DFT results

| formula | system | theory | remark | result |
|---|---|---|---|---|
| clean Ru(0001) surface | reaction Ru(tmm)(CO)3 → Ru(tmm)(CO)2* + CO* (Ru(tmm)(CO)3 = tricarbonyl(trimethylenemethane)ruthenium) at a full inhibitor layer of 1-octanethiol (bound by OctSH → C8H17S* + ½ H2; 5.7 per nm²), less one molecule per cell,, cell footprint 1.57 nm² | r2SCAN+rVV10 | not checked against measurements; the inhibitors move aside, over an unknown barrier; the reference layer relaxed to a lower form; the top may be a constrained point on the way into the layer | energy of the transition state with respect to the separated reactants 0.73 eV; E$_{TS}$(inhibited) − E$_{TS}$(uninhibited), each at its best site 4.67 eV |
| bare TiN(100) | reaction [C6H6N]* + Si2Cl6 → Cl* + [C6H6N]Si(SiCl3)Cl2 at a full inhibitor layer of aniline (bound by aniline → C6H6N* + ½ H2; 4.5 per nm²), 1.78 nm² cell, gas at 10 Pa | transition-state theory on rev-vdW-DF2//r2SCAN+rVV10 | not checked against measurements; a higher saddle may lie on the way; with estimated vibrations | log10 of the fraction of impinging molecules that react at 400 °C -23.7 |